| Compound | Space group | System | Theory | Remark | Result |
|---|---|---|---|---|---|
| Cr3Au5 | Cmmm, #65 | substitutional Cu impurity at the Cr site (Cu_Cr) (8-fold site), x_Cu = 8.33% | r2SCAN+rVV10 | not the ground state | N(E) within ~0.4 eV of EF 0.526 states/eV per atom; spin polarization near EF 39.26 %; total spin magnetic moment of the cell 47.4 μ_B; maximum site-projected spin moment 3.974 μ_B |
| Hf3Pd5 | P4/mmm | (110) surface, 7.2 Å film | HSE06 | - | work function φ 4.09 eV |
| BeHg3S4 | P-43m | - | rMGGAC | - | energy at which optical absorption first reaches 10 per micrometre 2.830 eV; optical reflectivity at a wavelength of 589 nm 21.73 %; optical constant n at 589 nm 2.725; imaginary refractive index (589 nm) 0.226; optical constant n at 193 nm 2.158; imaginary refractive index (193 nm) 1.317 |
| Cs2NaAs | P63/mmc, #194 | - | r²SCAN | - | me* 0.18 m_e |